Ti2OF5 (Imm2), N replacing O (N_O), site fraction 1/4; HSE; total magnetization of the cell 3 Bohr magnetons; maximum site-projected spin moment 0.422 Bohr magnetons
HfSHBr (R3m), sheet, 1L; GGA-PBEsol; me* 2.17 m_e
Hf2Ge (I4/mcm), Ba replacing Hf (Ba_Hf), site fraction 1/16; r²SCAN; density of states within about 0.4 eV of the Fermi energy 0.531 states/eV per atom
BaMgAsH (P3m1); GLLB-SC; mh* (harmonic average over directions) 0.709 m_e
monoclinic gallium sesquisulfide, Sb replacing S (Sb_S) (site 1 of 3), site fraction 1/24; AM05; computed widest gap in the density of states around EF 1.070 eV; computed E_LUMO − E_HOMO 0.152 eV [measured: undoped Ga2S3 (Cc): band gap = 3.4 eV]
Sn2SSe3 (P3m1), In replacing Sn (In_Sn) (site 1 of 4), site fraction 1/12; TM (remark: doubtful: it includes the strain energy of another functional's geometry); ΔE_sub 0.68 eV
Ag2Al (C2/c), (110) surface, 8.2-Å-thick slab; r²SCAN (remark: doubtful: a label or description may not fit the structure that was computed); WF 4.26 eV
BiAsS3 (Pnma), (001) surface, 13.0-Å-thick slab; r²SCAN; specific surface energy 0.16 J/m^2
layered perovskite dipotassium tetrafluorozincate, (100) surface, 10.2-Å-thick slab; r2SCAN+D3(BJ); ionization energy 5.95 eV
weberite-type Ag2Te2O7; LDA; density of states within about 0.4 eV of the Fermi energy 0.337 states/eV per atom
Y6Ge2Se3S (P-1), neutral S-on-Ge antisite (S_Ge), cell size N_atoms = 36; r2SCAN+SOC; density of states within about 0.4 eV of the Fermi energy 0.305 states/eV per atom
Mn6Ga5Al (Cmmm); GGA-PBEsol; magnetic moment per atom 1.19 μB per atom
In2PAs (Pmc21), (010) surface, 14.6 Å film; GGA-PBEsol; electron affinity (EA) 4.30 eV
tungstenite (tungsten disulphide) (P63/mmc), Sn replacing W (Sn_W), site fraction 1/8; HSE06+D3(BJ); computed widest gap in the density of states around EF 0.629 eV; computed E_LUMO − E_HOMO 0.000 eV [measured: undoped WS2 (2H, P63/mmc): band gap = 1.3 eV (bulk)]
Ca2Sc2AlZn7 (P21), middle pair; r2SCAN+rVV10 (remark: doubtful: the average over energy may be far from the value at the Fermi level itself, and can even change the other way); density of states within about 0.4 eV of the Fermi energy 0.477 states/eV per atom
Y2RuIn3 (P63/mmc), neutral Ru self-interstitial (Ru_i), 36 atoms per supercell, pure elements as reference; SG4 (remark: doubtful: it includes the strain energy of another functional's geometry); E_form 1.97 eV
TiNbCAs (P-3m1), neutral C-on-As antisite (C_As), cell size N_atoms = 32; r²SCAN; density of states within about 0.4 eV of the Fermi energy 0.293 states/eV per atom
Ru4Ir4Ni (I4/mmm); GGA-PBEsol; C33 565.3 GPa; C44 256.4 GPa; Poisson's ratio (Hill) 0.245; vL (polycrystal) 6.096 km/s; polycrystalline transverse sound velocity 3.540 km/s; elastic Debye temperature θD 492.6 K
TiRu6Al5 (I4/mmm), neutral Al vacancy (V_Al) (site 1 of 3), cell size N_atoms = 24; r²SCAN; density of states within about 0.4 eV of the Fermi energy 0.817 states/eV per atom
ScAu2Al (Fm-3m), neutral Au vacancy, 32-atom cell, from the pure elements; HSE (remark: doubtful: it includes the strain energy of another functional's geometry); E_form 1.13 eV
Ti2PtSi2 (P4/mbm), (100) surface, 12.4-Å-thick slab; r²SCAN; nearest-neighbor distance averaged over all atoms 2.460 angstrom; distance between the top and bottom atomic planes of the slab 11.26 angstrom; shortest interatomic distance 2.314 angstrom
YCo2Ge2 (P4/nmm); MACE-MPA-0 (machine-learned potential); average volume per atom 15.9 Å3/atom
Pt6AuCu5 (Immm), neutral Cu vacancy (V_Cu) (site 2 of 3), cell size N_atoms = 36; r2SCAN+SOC; density of states within about 0.4 eV of the Fermi energy 0.965 states/eV per atom
TiAu2 (I4/mmm), (101) surface, 6.3-Å-thick slab; HSE; computed energy band gap 0.00 eV